## the gas-phase dissociative electron attachment e⁻ + TiF2(NMe2) → TiF2⁻ + NMe2
PBE0-D3(BJ)//ωB97X-D3(BJ) results
remark: not checked against measurements
thermodynamic threshold (T = 0 K): 2.74 eV

## e + ReOF → O + ReF+ + 2e (dissociative ionization, gas phase)
CCSD(T)//ωB97X-D3(BJ) results
remark: not checked against measurements; a large triples correction
thermodynamic threshold (T = 0 K): 14.87 eV

## the gas-phase dissociative electron attachment e⁻ + AsH2(OiPr) → AsH2⁻ + OiPr
PBE0-D3(BJ)//ωB97X-D3(BJ) results
remark: not checked against measurements
thermodynamic threshold (T = 0 K): 1.55 eV

## gas-phase dissociative ionization e⁻ + BMe3(NH3) → BMe3 + NH3⁺ + 2 e⁻
CCSD(T)//ωB97X-D3(BJ) results
remark: not checked against measurements
thermodynamic threshold (T = 0 K): 10.70 eV